* KHF2 (P63/mmc): DFT-HSE06 electron band mass 0.65 mₑ
* Cd5S4Se (#160), (0001) biaxial strain, ε = +1%: DFT-r2SCAN electron band mass 0.14 mₑ
* SbSe2 (#12), lattice fixed to that of AsSe2: r2SCAN+D3(BJ) (remark: doubtful: the cell's symmetry or starting geometry may have kept it from a lower structure) electron band mass 0.25 mₑ
* CSe2 (P42/mnm), at 2 GPa: DFT (LDA) electron band mass 0.52 mₑ